[RPBE on rescaled r2SCAN geometries] Re in P63/mmc, free-standing 0.72 nm thick (10-10) film, 6 atomic layers, both faces Re-terminated and cut 0.80 Å above the next layer (remark: not checked against measurements): excess energy over the bulk crystal (0 K) = 0.717 eV/atom, excess energy per nominal surface area (0 K) = 2.75 J/m²
[ωB97M-V//r2SCAN+rVV10] otherwise clean AlSb(110), reaction Cl* + H* → HCl(g) (recombinative desorption) at two bonded surface atoms (Al-Cl and Sb-H), 1.61 nm² cell (remark: not checked against measurements): reaction energy (to the separated products) = 1.72 eV, reaction energy (to the adsorbed products, before desorption) = 1.29 eV, desorption energy of the gaseous product = 0.43 eV
[r2SCAN with HSE06 band edges] Ga7AlAs8 in F-43m, Fe on Ga's site, an ordered alloy, on the 24g site with 4 As neighbours at a mean 2.46 Å (remark: such peaks were too low in GaN; this method missed its lab check on levels): emission peak if radiative (electron capture at charge 0) = 0.66 eV
[PBEsol (partly with r2SCAN force constants) + T-matrix] C in Fd-3m, #227, Cu at an interstitial site, charge state +1 (remark: not checked against measurements; from a small supercell, whose images affect the defect strongly; rough, as a distortion around the defect is nearly unstable): lowest resonant phonon-scattering frequency (sharp or broad, from the scattering phase shifts) = 1.8 THz
[r²SCAN] t-ZrO2:Er (P42/nmc) with 6.25% Er on the cation sublattice and 1.56% charge-compensating V_O on the O sublattice, epitaxial constraint: polar phase (001), biaxial strain +2%, orientation of lowest energy for this phase, 1 SQS, Zr30Er2O63 (remark: the same calculation in r2SCAN+rVV10 missed its lab check; the tetragonal cell is distorted, and is tetragonal only on average): energy relative to the polar Pca21 film = 2.1 meV per formula unit
[HSE06 on r2SCAN geometries] amorphous In-Ga-Zn oxide (In:Ga:Zn = 2:3:1), O atom (bonded to 1 Ga and 2 Zn at 1.83 to 1.89 Å), defect-free, quenched sample 6 (remark: such values missed their lab check; a learned potential made the glass): quadrupole coupling C_Q of ¹⁷O = 4.83 MHz
[r2SCAN on r2SCAN+rVV10 geometries] bare Ge(100), with buckled dimers (p(2×2)), S atom (in F2S; bonded to 2 F, and to Ge of the surface) of reacted SF4 (split into F2S (on Ge) and 2 × F (on Ge)), coverage 0.78 per nm² (remark: other products may be lower; less sure, as electrons probably drifted into a level that the hole pulls down): Bader charge of S (with the core hole, counting its charge) = 0.83 e, adsorbate's gain of Bader electrons with the core hole (which overstates the charge transfer) = 0.93
[transition-state theory on PBEsol with r2SCAN+rVV10's prefactor] single Cu adatom at an A step (with a square microfacet) of Os(0001) (remark: the same calculation in r2SCAN+rVV10 missed its lab check on barriers): rate per path of hopping along the step's foot (25 °C) = 20 s⁻¹, rate per path of hopping along the step's foot (100 °C) = 4100 s⁻¹, rate per path of hopping along the step's foot (250 °C) = 1.8e+06 s⁻¹, rate per path of hopping along the step's foot (400 °C) = 5.2e+07 s⁻¹
[HSE06] wurtzite AlN in P63mc, Os on Al's site, net spin 2 μB at charge -1 and 3 μB at charge -2: mass-weighted displacement ΔQ between the charge states (-1/-2) = 9.17 amu^½ Å, largest displacement of an atom between the charge states (-1/-2) = 0.61 Å
[PBEsol] otherwise H-covered Si(110), band of the Si-H stretch of SiH bonded to Ge and two Si (one mode per cell) beside the reacting site before the step Si2H6(g) → Si2H5* + H* (at two bonded surface atoms (bare Ge and bare Ge)), 1.3 nm² cell (remark: not checked against measurements; rough, from few k-points): infrared intensity (per cell, summed over both in-plane directions) = 60 km/mol
[HSE06] cubic O3Y2, defect pair of Ge incorporated on the Y sublattice and Zr incorporated on the Y sublattice, charge +1, spin 1/2, on the Y site with 6 O at a mean 2.28 Å and the Y site with 6 O at a mean 2.28 Å, about C1 symmetry, nucleus: O with 1 Ge at 1.84 Å and 3 Y at 2.33 to 2.44 Å, 1.84 Å from the atom with the most spin (remark: this charge is never the stable one): principal ¹⁷O hyperfine value (smallest in size) = -36.0 MHz, principal ¹⁷O hyperfine value (middle in size) = -36.2 MHz, principal ¹⁷O hyperfine value (largest in size) = -77.1 MHz, core-polarization part of the isotropic ¹⁷O hyperfine coupling = 10.4 MHz
[r²SCAN] NiSi2 in Fm-3m, #225, N at an interstitial site, most stable position, N coordination: 2 Si + 1 Ni: vibrational energy ħω of N in the fixed host (lowest of three modes) = 15 meV, vibrational energy ħω of N in the fixed host (middle of three modes) = 92 meV, vibrational energy ħω of N in the fixed host (highest of three modes) = 118 meV
[RPBE] bcc Fe in Im-3m, #229, substitutional Nb (remark: this method missed its lab check): relaxation volume = 8.2 Å³, slope of the formation energy with tensile biaxial strain in the (110) plane = -101 meV/%, slope of the formation energy with tensile strain under uniaxial stress along [100] = -27 meV/%
[r2SCAN+rVV10] bare Ru(0001), surface Ru atom (bonded to H and 9 Ru; level with the adsorbate-free surface's top heavy atom) beside intact adsorbed (3-aminopropyl)triethoxysilane, coverage 0.63 per nm²: bond length Ru-H = 1.96 Å, shortest bond length Ru-Ru = 2.57 Å, longest bond length Ru-Ru = 2.76 Å
[DD-RSH-CAM] 1T-HfS2 in P-3m1, #164, Si incorporated on the S sublattice (remark: a charge may not be stable): transition level above valence band (-1/-2) = 1.81 eV, transition level below conduction band (-1/-2) = 0.26 eV
[harmonic transition-state theory on r2SCAN+rVV10//rev-vdW-DF2] dissociation of adsorbed C2H4 into CH2CH* and H* on Al-terminated NiAl(100) (remark: the same calculation in rev-vdW-DF2 missed its lab check on barriers): log10 of the forward rate constant in s⁻¹ (200 °C) = 0.2, log10 of the forward rate constant in s⁻¹ (300 °C) = 2.4, log10 of the forward rate constant in s⁻¹ (400 °C) = 4.0, log10 of the backward rate constant in s⁻¹ (300 °C, per site at unit coverages) = 1.8, log10 of the reaction probability per collision from the gas (300 °C) = 0.0